rock-salt magnesium oxide, H_i defect / r2SCAN, against HSE06's band edges / donor energy level below the bottom of the conduction band: 1.71 eV / energy separation between the deepest defect level and the nearest band edge: 1.71 eV / acceptor charge transition level referenced to the VBM: 4.84 eV / defect formation energy of the +1 hydrogen interstitial at the valence band edge with respect to gaseous H2: -0.61 eV
Cd2Sn2Sb3As (C2), interstitial Li / a hydrogen-like model (on r2SCAN+rVV10's band mass) (remark: a hydrogen-like estimate) / donor energy level below the bottom of the conduction band: 0.00 eV / energy separation between the deepest defect level and the nearest band edge: 0.00 eV
3R-copper aluminum oxide, Ag_i defect / r2SCAN, against HSE06's band edges / donor energy level below the bottom of the conduction band: 0.29 eV / energy separation between the deepest defect level and the nearest band edge: 0.29 eV
Ba2Bi2O5 (P21/c, #14), Cu_Bi defect / r2SCAN, against HSE06's band edges / donor energy level below the bottom of the conduction band: 2.29 eV / acceptor charge transition level referenced to the VBM: 1.07 eV / energy separation between the deepest defect level and the nearest band edge: 1.42 eV
BeZnGe2As4 (I-42m, #121), Br_i defect / a hydrogen-like model (on r2SCAN's band mass) (remark: a hydrogen-like estimate) / donor energy level below the bottom of the conduction band: 0.01 eV / energy separation between the deepest defect level and the nearest band edge: 0.01 eV
cubic perovskite strontium metasilicate, Fe_Si defect / r2SCAN, against HSE06's band edges / donor energy level below the bottom of the conduction band: 3.94 eV / acceptor charge transition level referenced to the VBM: 0.80 eV / energy separation between the deepest defect level and the nearest band edge: 1.00 eV
SrTe3O8 (P42/m, #84), As_Te defect / r2SCAN, against HSE06's band edges / donor energy level below the bottom of the conduction band: 2.48 eV / acceptor charge transition level referenced to the VBM: 1.24 eV / energy separation between the deepest defect level and the nearest band edge: 1.24 eV
RbErZnSe3 (Cmcm), Bi on Se's site / r2SCAN+rVV10, against HSE06's band edges (remark: 4f levels left out) / donor energy level below the bottom of the conduction band: 2.18 eV / acceptor charge transition level referenced to the VBM: 1.67 eV / energy separation between the deepest defect level and the nearest band edge: 1.37 eV
strontium orthoborate (Pnnm, #58), H_i defect / r2SCAN, against HSE06's band edges / donor energy level below the bottom of the conduction band: 2.13 eV / acceptor charge transition level referenced to the VBM: 3.18 eV / energy separation between the deepest defect level and the nearest band edge: 2.13 eV / defect formation energy of the +1 hydrogen interstitial at the valence band edge with respect to gaseous H2: -1.29 eV
pyrochlore-type scandium disilicate, vanadium dopant on a Si site / r2SCAN, against HSE06's band edges / donor energy level below the bottom of the conduction band: 3.41 eV / acceptor charge transition level referenced to the VBM: 3.63 eV / energy separation between the deepest defect level and the nearest band edge: 2.26 eV / defect-related photoluminescence (PL) peak energy: 2.45 eV / classical carrier capture barrier ΔE_b: 1.56 eV
YSc3O6 (Ia-3), Mn on Sc's site / r2SCAN, against HSE06's band edges / donor energy level below the bottom of the conduction band: 3.22 eV / acceptor charge transition level referenced to the VBM: 2.89 eV / energy separation between the deepest defect level and the nearest band edge: 2.52 eV
Sr2Al2O5 (Ima2, #46), Ni_Al defect / r2SCAN, against HSE06's band edges / donor energy level below the bottom of the conduction band: 3.95 eV / acceptor charge transition level referenced to the VBM: 1.61 eV / energy separation between the deepest defect level and the nearest band edge: 1.61 eV